clean AlN(10-10) surface, F atom (bonded to W; F-W 1.87 Å) of intact adsorbed WF6, coverage 1.08 per nm² by r2SCAN ΔSCF on r2SCAN+rVV10 geometries (remark: not checked against measurements; partly dissociated, with a bond stretched by over 18%; at best metastable, as a reacted form is lower) -> initial-state F 1s chemical shift referenced to W-bonded F in the free WF$_6$ molecule -1.65 eV
O/TiN(111) (1 ML in bulk-continuation N sites, 1/3 of the O present as OH), F atom (bonded to Hf) of intact adsorbed HfF4, coverage 1.08 per nm² by r2SCAN ΔSCF on r2SCAN+rVV10 geometries (remark: not checked against measurements; an idealized termination) -> F 1s initial-state shift vs. Hf-bound F in HfF$_4$(g), adsorbate-free surface work function added -2.25 eV